First-principles data

NbSeTe in P3m1 was studied in PBE+D3(BJ), where its heat of formation equals -0.6 eV/atom.

Within PBE+U, Ba<sub>2</sub>ReCrO<sub>6</sub> in I4/mmm is found to have a heat of formation of -2.6 eV/atom.

PtHg3Se3Te in P4/mmm was studied in DFT (PBEsol), where its heat of formation equals 0.0 eV/atom.

HgAl<sub>2</sub>SiO<sub>6</sub> in P-3m1 was studied in PBE+D3(BJ), where its heat of formation equals -2.0 eV/atom.

Within DFT (PBE), Zn<sub>6</sub>S<sub>5</sub>Se in P3m1 (remark: doubtful: it includes the strain energy of another functional's geometry) is found to have a heat of formation of -0.8 eV/atom.

Within MACE-MPA-0 (machine-learned potential), Mg<sub>2</sub>H<sub>2</sub>SiO<sub>5</sub> in Imm2 is found to have a heat of formation of -2.4 eV/atom.

rock-salt ScN in Fm-3m was studied in PET-OMat-S (machine-learned potential), where its heat of formation equals -2.0 eV/atom. When ScN (Fm-3m) is measured, the formation enthalpy is -285 kJ/mol, or -1.48 eV/atom (298 K).

Within DFT (PBE), Ti<sub>2</sub>SiCN<sub>2</sub> in P3m1 is found to have a heat of formation of -1.0 eV/atom.

La<sub>3</sub>Rh<sub>2</sub> in R-3 was studied in BLYP, where its heat of formation equals -0.8 eV/atom.

Within DFT (r2SCAN), TaSi<sub>7</sub>C<sub>8</sub> in R3m is found to have a heat of formation of -0.2 eV/atom.

PbCd2SSe2 in P-3m1 was studied in DFT (PBE), where its heat of formation equals -0.5 eV/atom.

Within WC, SiPSe<sub>3</sub> in C2/m (remark: doubtful: it includes the strain energy of another functional's geometry) is found to have a heat of formation of -0.1 eV/atom.

Within DFT (PBEsol), MnCoNi<sub>6</sub> in Pmm2 is found to have a heat of formation of 0.0 eV/atom.

Within DFT (LDA), Cs<sub>2</sub>TaNbO<sub>6</sub> in Pmm2 (remark: doubtful: it includes the strain energy of another functional's geometry) is found to have a heat of formation of -2.9 eV/atom.

Within DFT (LDA), MgPbSSe in R3m is found to have a heat of formation of -1.0 eV/atom.

Ba<sub>2</sub>CaTi<sub>3</sub>O<sub>9</sub> in P4/mmm was studied in DFT (LDA) (remark: doubtful: it includes the strain energy of another functional's geometry), where its heat of formation equals -3.5 eV/atom.